Calculated properties

Electron carriers in Nb2Co2GaBi in I-42d, #122 was studied in HSE06+SOC, where its Seebeck coefficient at 900 K (doping 1e+18 per cm³) equals -719 μV/K, its Seebeck coefficient at 900 K (doping 1e+19 per cm³) equals -542 μV/K, its Seebeck coefficient at 900 K (doping 1e+20 per cm³) equals -346 μV/K and its Seebeck coefficient at 900 K (doping 1e+21 per cm³) equals -166 μV/K.